Calculations on two-layer LaBr₂ with r2SCAN+rVV10 (remark: this method failed a lab check: normal stiffness) yield a normal traction–separation stiffness of 37.8 GPa/nm.
With r2SCAN+rVV10, we obtain for two-layer BiOI (remark: this method failed a lab check: normal stiffness) a normal traction–separation stiffness of 35.3 GPa/nm.
Calculations on bilayer VS2 with r2SCAN+rVV10 yield a normal traction–separation stiffness of 65.0 GPa/nm, a k_s of 17.6 GPa/nm and a van der Waals gap (nucleus to nucleus) of 3.15 Å.
With r2SCAN+rVV10, we obtain for two-layer LaOBr (remark: this method failed a lab check: normal stiffness) a normal traction–separation stiffness of 56.0 GPa/nm.
Calculations on two-layer AcTe₂Se with r2SCAN+rVV10 yield a normal traction–separation stiffness of 50.3 GPa/nm, a k_s of 12.8 GPa/nm and a van der Waals gap (nucleus to nucleus) of 3.77 Å.
With r2SCAN+rVV10, we obtain for two-layer LaOI (remark: this method failed a lab check: normal stiffness) a normal traction–separation stiffness of 29.6 GPa/nm.
Calculations on two-layer Ta₂AgS₄ with r2SCAN+rVV10 yield a normal traction–separation stiffness of 76.9 GPa/nm, a k_s of 11.8 GPa/nm and a van der Waals gap (nucleus to nucleus) of 3.04 Å.